First-principles data

[DFT-r2SCAN] TaCoPtAl (#216): density = 13.01 g/cm³, mean distance to the nearest neighbour = 2.676 Å, lattice constant a = 6.179 Å, mean distance from the Ta site to its 8 nearest neighbours = 2.676 Å
[DFT-r2SCAN] AgBiTe2 (#166), starting from the P-3m1 structure: density = 8.034 g/cm³, mean distance to the nearest neighbour = 3.060 Å, lattice constant a = 4.415 Å, lattice constant c = 21.02 Å, shortest distance from Bi to another atom = 3.163 Å [measured: AgBiTe2 (phase not stated): density = 8.14 g/cm³ (X-ray density)]
[DFT-HSE06] Sc3InGa2Al4As10 (C2): density = 4.143 g/cm³, mean distance to the nearest neighbour = 2.512 Å, lattice constant a = 5.782 Å, lattice constant b = 29.89 Å, lattice constant c = 5.781 Å, β of the conventional cell = 90.06 °
[r2SCAN+rVV10] Ge2Ga2S5 (#164): density = 4.325 g/cm³, mean distance to the nearest neighbour = 2.502 Å, lattice constant a = 3.630 Å, lattice constant c = 14.97 Å, mean distance from the S site to its first shell of neighbours = 2.577 Å
[DFT-r2SCAN] MgCu4Sn-type MgLaNi4, under biaxial strain of +1.5% in the (001) plane: density = 7.376 g/cm³, mean distance to the nearest neighbour = 2.604 Å, shortest distance from Mg to its first shell of neighbours = 2.889 Å, longest distance from Mg to its first shell of neighbours = 3.076 Å, strain normal to the (001) plane = -1.675 %
[DFT-PBEsol] Nb2Cu3Ir (P63/mmc): density = 11.32 g/cm³, mean distance to the nearest neighbour = 2.531 Å, lattice constant a = 4.798 Å, lattice constant c = 8.365 Å, mean distance from the Ir site to its 6 nearest neighbours = 2.523 Å
[r2SCAN+D3(BJ)] C6F4BrNO (#4): density = 2.342 g/cm³, mean distance to the nearest neighbour = 1.360 Å, lattice constant a = 7.903 Å, lattice constant b = 4.518 Å, lattice constant c = 10.43 Å, β of the conventional cell = 100.8 °
[DFT-r2SCAN] W2Mo3 (C2/m): density = 13.77 g/cm³, mean distance to the nearest neighbour = 2.736 Å, lattice constant a = 13.03 Å, lattice constant b = 4.478 Å, lattice constant c = 2.737 Å, β of the conventional cell = 98.06 °
[DFT-r2SCAN] Ti6Ge2Ta (#189): density = 6.653 g/cm³, mean distance to the nearest neighbour = 2.644 Å, lattice constant a = 6.949 Å, lattice constant c = 3.661 Å, mean distance from the Ta site to its 9 nearest neighbours = 2.665 Å
[DFT-PBEsol] Nb4CrCuB4 (#83): density = 7.844 g/cm³, mean distance to the nearest neighbour = 2.139 Å, lattice constant a = 5.861 Å, lattice constant c = 3.268 Å, mean distance from the Cu site to its 12 nearest neighbours = 2.610 Å
[DFT-PBEsol] Mg3Hg3Se4Te2 (#156): density = 5.820 g/cm³, mean distance to the nearest neighbour = 2.639 Å, lattice constant a = 4.389 Å, mean distance from the Hg site to its 4 nearest neighbours = 2.708 Å
[DFT-r2SCAN] ordered Ba0.5Sr0.5Cd (#160): density = 4.386 g/cm³, mean distance to the nearest neighbour = 3.225 Å, lattice constant a = 5.030 Å, lattice constant c = 23.31 Å, mean distance from the Cd site to its 3 nearest neighbours = 2.904 Å